{"compound": "H interstitial near the amorphous HfO2/monolayer WS2 interface", "system": "a-HfO2 side, 4.3 Å from interface 1, nearest neighbors 1 Hf and 1 O (q = +1), 2 Hf (q = -1)", "method": "TASK", "remark": "one site in one model; a metastable level in HSE06; its depth differs with its charge; the same calculation in HSE06 missed its lab check", "0/-1 transition energy above the valence-band top of single-layer WS2 [eV]": 0.24}